First-principles data

| Compound | System | Method | Remark | Bader charge of the reacting O atom at the transition state [e] | Bader charge of the reacting Hf atom at the transition state [e] | Bader charge of the reacting Br atom at the transition state [e] | Bader charge of the reacting H atom at the transition state [e] |
|---|---|---|---|---|---|---|---|
| clean amorphous HfO2 surface | etch step *HfBr + HBr(g) → *HfBr-Br + H (on 1 O) (HBr splitting its H-Br bond; once the site has reacted with 1 HBr), 1.19 nm² cell | r2SCAN+rVV10 | one patch of a glass that a learned potential made | -1.37 | 2.61 | -0.62 | 0.55 |